Simulation summary

With transition-state theory on rev-vdW-DF2//r2SCAN+rVV10, we obtain for the reaction Ru(acac)3 → C15H20O6Ru* + H* (by C-H scission; Ru(acac)3 = tris(acetylacetonato)ruthenium) at a full inhibitor layer of aniline (bound by aniline → C6H6N* + ½ H2; 1.9 per nm²) on bare (0001) face of ruthenium (at a gas pressure of 10 Pa, in a 1.57 nm² simulation cell) (remark: not checked against measurements; assumes that the H is carried off; from a constrained structure, not a true saddle; the top may be a constrained point on the way into the layer; with estimated vibrations) a log10 of the net rate per site in s⁻¹ at 150 °C, ignoring competing reactions of 0.4, a log10 of the net rate per site in s⁻¹ at 250 °C, ignoring competing reactions of -0.4 and a log10 of the net rate per site in s⁻¹ at 350 °C, ignoring competing reactions of -0.9.